{"formula": "a shorted capacitor of wurtzite AlN (0001) between Al(111) electrodes", "case": "8 cation planes thick, fcc Al strained to fit the film, abrupt single-domain model, polarized from bottom to top, with one N moved from the film's outermost layer into the electrode at the top interface, one per 58 Å², neutral cell", "xc": "PBEsol on r2SCAN+rVV10 geometries", "remark": "not checked against measurements; an electrode reconstructed", "film-to-electrode N transfer energy ΔE [eV]": 3.28}
{"formula": "isolated Mo⁰–I⁰ atom pair", "case": "lowest electronic state found, relative to the separate atoms", "xc": "scalar-relativistic ωB97M-V", "remark": "not checked against measurements", "interatomic potential energy U(r) at r = 0.35 Å [eV]": 8575.4, "interatomic potential energy U(r) at r = 0.4 Å [eV]": 5899.3, "interatomic potential energy U(r) at r = 0.45 Å [eV]": 4247.8, "interatomic potential energy U(r) at r = 0.5 Å [eV]": 3162.4, "interatomic potential energy U(r) at r = 0.6 Å [eV]": 1819.1, "interatomic potential energy U(r) at r = 0.7 Å [eV]": 1054.5}
{"formula": "V_C near the interface of 4H-SiC with SiO2 on both polar c-plane faces", "case": "5.8 Å into the 4H-SiC from interface 2, the C face, (000-1), of 4H-SiC against SiO2, at a site bonded to 4 Si", "xc": "r2SCAN", "remark": "one site in one model; the same calculation in HSE06 missed its lab check", "effective electron correlation energy, U_eff, of the defect in charge state +1 [eV]": 0.25, "effective electron correlation energy, U_eff, of the defect in charge state 0 [eV]": 0.81, "effective electron correlation energy, U_eff, of the defect in charge state -1 [eV]": 0.05}
{"formula": "ZrBi2", "sg": "Pnnm", "case": "r2SCAN structure, axes c < a < b", "xc": "r2SCAN", "remark": "without dispersion, so weakly bound layers or chains may lie too far apart", "ballistic-limit conductance per cross-sectional area, current crossing the (111) plane [×10¹⁵ S/m²]": 0.0915}
{"formula": "adsorbate-free Co (0001) facet", "case": "intact adsorbed MeCHO, coverage 1.19 per nm²", "xc": "r2SCAN on r2SCAN+rVV10 geometries", "work function after adsorption [eV]": 4.28}
{"formula": "dissociation of ZnF(NH2) into Zn(NH2) and F in the gas phase", "xc": "B2GP-PLYP-D3(BJ)//ωB97X-D3(BJ)", "remark": "not checked against measurements", "dissociation energy at 0 K [eV]": 5.37}
{"formula": "α-cristobalite SiO2(101) with 4.9 single Si-OH groups per nm²", "case": "reaction O-AlMe(OiPr)* + O3 → O-Al(OiPr)(OOOMe)* (oxidant's insertion; following O-H* + AlMe2(OiPr) → O-AlMe(OiPr)* + CH4; the grafted Al is bonded to one O and one OH of the surface), 1.63 nm² cell", "xc": "transition-state theory on RPBE//r2SCAN+rVV10", "remark": "not checked against measurements; a barrierless path may exist; a lower path may exist; one determinant describes ozone poorly", "log10(rate/s⁻¹) per free site from the gas at 1 Torr, 100 °C": -2.4, "log10(rate/s⁻¹) per free site from the gas at 1 Torr, 200 °C": -1.5, "log10(rate/s⁻¹) per free site from the gas at 1 Torr, 300 °C": -0.8, "log10(rate/s⁻¹) per free site from the gas at 1 Torr, 400 °C": -0.3}
{"formula": "H-saturated Ge(100)-2×1 (two H per dimer, one on each Ge)", "case": "gain peak (mostly the antisymmetric C-H stretch of CH3 bonded to C) in the infrared difference spectrum (after less before, reacting groups only, field normal to the surface, 20 cm-1 line width) of the step Ge-H* + Hf(NEtMe)4 → Ge-Hf(NEtMe)3* + HNEtMe, 1.3 nm² cell", "xc": "r2SCAN+rVV10", "remark": "the product may have lower forms", "harmonic vibrational frequency [1/cm]": 3102}
{"formula": "titanium(III) nitride", "sg": "Fm-3m", "case": "in compression along [110], other stresses relaxed", "xc": "r2SCAN", "remark": "past the first instability in r2SCAN", "dilatation ΔV/V0 at an applied compressive strain of 20% [%]": -10.6, "dilatation ΔV/V0 at an applied compressive strain of 22% [%]": -11.2, "dilatation ΔV/V0 at an applied compressive strain of 23% [%]": -11.2, "dilatation ΔV/V0 at an applied compressive strain of 23.5% [%]": -11.3, "dilatation ΔV/V0 at an applied compressive strain of 24% [%]": -11.1, "dilatation ΔV/V0 at an applied compressive strain of 25.1% [%]": -11.4}
{"formula": "C2H6NO⁻ dissolved in water", "case": "singlet; ligand, in any protonation state: ethanolamine", "xc": "B3LYP-D4/C-PCM with no outer waters", "highest ν_harm [1/cm]": 3540}
{"formula": "the reaction Ru(C2H5)Cp(CO)2* → Ru(cyclo[CCHCHCHCH])(C2H5)(CO)2* + H* on Ru(0001) precovered with 10.1 O per nm²", "case": "1.59 nm² cell", "xc": "rev-vdW-DF2", "remark": "this method missed its lab check on clean surfaces' barriers", "forward barrier Ea,fwd, referenced to the adsorbed reactant [eV]": 1.12}
{"formula": "NH2/H-terminated AlN(10-10) (one NH2 on each surface Al, one H on each surface N)", "case": "band of the scissor of NH2 bonded to Al (4 modes per cell) at the reacting site before the step N-H* + Hf(NMe2)4 → N-Hf(NMe2)3* + HNMe2, 0.9 nm² cell", "xc": "PBEsol", "remark": "not checked against measurements", "IR intensity per cell from the dynamic dipole normal to the surface [km/mol]": 64}